Calculated properties

hexagonal CdS (cadmium sulfide) in P6_3mc, initially P63mc
functional: r2SCAN0
calculated minimum direct energy gap: 3.157 eV
expt.: CdS (sphalerite, F-43m): band gap = 2.42 eV (298 K)

rhombohedral MgHg2ZnSe4 in R3m
functional: hybrid DFT (HSE06)
calculated minimum direct energy gap: 0.980 eV